Computed values

Within r2SCAN meta-GGA, InTiF5 in Imm2 (remark: doubtful: it includes the strain energy of another functional's geometry) is found to have a formation energy per atom of -3.1 eV per atom.

Within r2SCAN meta-GGA, a (100)-oriented InPS2Se2 surface in C2 (14.7 Å thin film) is found to have an IP of 6.2 eV.

Zr at the La position (Zr_{La}) in SrLaRh5As2 in P4/mmm (substitution level 1/4) was studied in GGA-PBEsol, where its unit cell dimension a equals 4.163 angstrom, its c equals 9.143 angstrom, its average distance from the dopant site to its 12 nearest neighbors equals 2.840 angstrom and its change in average atomic volume equals -1.566 %.

a (0001)-oriented Zr3In surface in P6_3/mmc (10.3 Å thin film) was studied in DFT-LDA, where its electron work function equals 4.4 eV.